Simulation summary

## m-hafnium oxide, interstitial boron, net spin 0 μB at charge -1 and 1 μB at charge -2
DD-r2SCAN results
remark: one charge is never the lowest (negative U)
mass-weighted structural difference ΔQ = (Σ mi ΔR_i²)^½ between charge states -1 and -2: 3.46 amu^½ Å
ΔR_max between charge states -1 and -2: 0.41 Å

## clean (0001) facet of Ru, (cyclopentadienyl)tris(dimethylamido)hafnium adsorbed on a full inhibitor layer of butanethiol (bound by BuSH → C4H9S* + ½ H2; 5.7 per nm²), less one molecule per cell,, 1.57 nm² cell
transition-state theory on r2SCAN+rVV10 results
remark: not checked against measurements; with estimated vibrations
log10 of the first-order rate constant for molecular desorption in s⁻¹ at 150 °C: 11.6

## atomic Ti adlayer on Si-terminated TiSi(210) (b < c < a), 0.97 nm² cell
optB88-vdW//rev-vdW-DF2 results
remark: not checked against measurements; lies above a mixture of thinner and denser layers in rev-vdW-DF2; the program warned about an electronic state
average formation energy per adsorbate at a coverage of 6.2 nm⁻², relative to bulk Ti: 0.64 eV
average formation energy per adsorbate at a coverage of 8.2 nm⁻², relative to bulk Ti: 0.49 eV
average formation energy per adsorbate at a coverage of 10.3 nm⁻², relative to bulk Ti: 0.41 eV
average formation energy per adsorbate at a coverage of 12.3 nm⁻², relative to bulk Ti: 0.30 eV

## quartz (silica) (space group P3_221), arsenic incorporated on the oxygen sublattice, net spin 1 μB at charge +2 and 0 μB at charge +1, in a metastable form at charge +2
DFT (r2SCAN) results
remark: the spin is unsure; a lower state was found
mass-weighted structural difference ΔQ = (Σ mi ΔR_i²)^½ between charge states +2 and +1: 7.03 amu^½ Å
ΔR_max between charge states +2 and +1: 0.54 Å

## Ti at the Cu/TiN coincidence phase boundary with (111) planes facing each other and N-terminated TiN, one solute atom per 0.66 nm², matched at 4:3 surface cells, rotated by 30°, TiN strained by -2.4% and -2.4%
DFT (r2SCAN) results
remark: not checked against measurements; an idealized interface, with no sites tried inside the TiN; the two sides sheared, so it depends on the coverage
ΔE_seg^s, bulk Cu substitutional site → TiN fracture surface (negative if segregation is favored): -4.16 eV

## oxygen adatom on a free-standing MoS2 monolayer, coverage 0.72 per nm²
rev-vdW-DF2//r2SCAN+rVV10 results
remark: not checked against measurements
adsorbate binding energy Eb (more negative = stronger binding): -3.64 eV
adsorption energy referenced to half a gas-phase O2 molecule: -0.56 eV

## M-phase (P21/c) ZrO2 (-101) film with 8 layers of metal ions and vacuum on both sides, with 3 HCl taken up on each face per 35 Å² cell
r2SCAN+rVV10 results
remark: not checked against measurements
interlayer spacing between cation layers 1 and 2 (numbered from the surface, averaged over both faces): 2.059 Å
interlayer spacing between cation layers 2 and 3 (numbered from the surface, averaged over both faces): 2.010 Å
interlayer spacing between cation layers 3 and 4 (numbered from the surface, averaged over both faces): 1.991 Å
interlayer spacing between cation layers 4 and 5 (numbered from the surface, averaged over both faces): 2.012 Å

## Zn substituting for Al at the Σ3 (112)[1-10] symmetric tilt grain boundary in CsCl-type NiAl, 1.24 solute atoms per nm²
DFT (PBEsol) results
remark: not checked against measurements
energy of segregation from the same kind of site in bulk NiAl to the most stable site (negative if bound): -0.19 eV